Ta2Ni [No. 225] by revTPSS => average DOS within approximately ±0.4 eV of the Fermi level 1.209 states/eV per atom
Nb3Ta3As2P4 [No. 25], superlattice, 2/2 stacking by DFT-PBE => average DOS within approximately ±0.4 eV of the Fermi level 0.234 states/eV per atom
TiTaWVC2 [Pm], 2 + 2 superlattice by DFT-PBE (remark: doubtful: the average over energy may be far from the value at the Fermi level itself, and can even change the other way) => average DOS within approximately ±0.4 eV of the Fermi level 0.469 states/eV per atom
copper by DFT-PBE => average DOS within approximately ±0.4 eV of the Fermi level 0.305 states/eV per atom
Ni3CoSi8 [No. 12] by DFT-PBEsol => average DOS within approximately ±0.4 eV of the Fermi level 0.185 states/eV per atom
Pt3Sb [No. 139] by vdW-DF-C09 => average DOS within approximately ±0.4 eV of the Fermi level 0.336 states/eV per atom
AlTi2C MAX phase [No. 194] by DFT-PBEsol => average DOS within approximately ±0.4 eV of the Fermi level 0.394 states/eV per atom
NiPtSiGe [No. 6], superlattice, 1/1 stacking by DFT-r2SCAN => average DOS within approximately ±0.4 eV of the Fermi level 0.266 states/eV per atom
VMgAs2 [No. 194] by revPBE => average DOS within approximately ±0.4 eV of the Fermi level 0.381 states/eV per atom, spin polarization P close to the Fermi level -11.91 %, highest spin moment of any atom 0.819 μB
HgSiN2 [No. 156] by DFT-PBEsol (remark: doubtful) => average DOS within approximately ±0.4 eV of the Fermi level 0.109 states/eV per atom
TiZrSiGe [No. 6] by DFT-PBE => average DOS within approximately ±0.4 eV of the Fermi level 0.398 states/eV per atom
Nb2TiHfN4 [No. 10] by LAK => average DOS within approximately ±0.4 eV of the Fermi level 0.394 states/eV per atom
rock-salt hafnium monocarbide [No. 225] by DFT-PBE => average DOS within approximately ±0.4 eV of the Fermi level 0.150 states/eV per atom
rock-salt cadmium telluride by WC (remark: doubtful) => average DOS within approximately ±0.4 eV of the Fermi level 0.384 states/eV per atom
molybdenum tetraboride [No. 71] by DFT-PBEsol => average DOS within approximately ±0.4 eV of the Fermi level 0.101 states/eV per atom
Nb2Mo4IrPt [Pm] by SCAN => average DOS within approximately ±0.4 eV of the Fermi level 0.969 states/eV per atom
NiPtSi [No. 216] by WC => average DOS within approximately ±0.4 eV of the Fermi level 0.465 states/eV per atom
NbYBe2SiGe [No. 164], superlattice, 2/2 stacking by DFT-r2SCAN => average DOS within approximately ±0.4 eV of the Fermi level 0.218 states/eV per atom
Co2AgPd [P-6m2], 2 + 2 superlattice by DFT-PBE => average DOS within approximately ±0.4 eV of the Fermi level 1.136 states/eV per atom, spin polarization P close to the Fermi level -73.44 %, highest spin moment of any atom 1.949 μB
InGaNAs [No. 156] by DFT-PBE => average DOS within approximately ±0.4 eV of the Fermi level 0.316 states/eV per atom
NiCoAsP [No. 164], superlattice, 4/4 stacking by DFT-PBEsol => average DOS within approximately ±0.4 eV of the Fermi level 0.624 states/eV per atom
ReMoS2TeSe [No. 6], superlattice, 2/2 stacking by PBE+D3(BJ) => average DOS within approximately ±0.4 eV of the Fermi level 0.418 states/eV per atom
Ru6ScZrC2 [No. 123], superlattice, 1/1 stacking by DFT-PBE => average DOS within approximately ±0.4 eV of the Fermi level 0.440 states/eV per atom, shear modulus (VRH average) 154.9 GPa, Young's modulus (Voigt–Reuss–Hill average) 385.1 GPa, ν (Hill average) 0.243, isotropic aggregate V_P 6.985 km s⁻¹, transverse sound velocity v_t of the polycrystalline aggregate 4.069 km s⁻¹
Hf3Ti [P4/mmm] by DFT (LDA) => average DOS within approximately ±0.4 eV of the Fermi level 1.595 states/eV per atom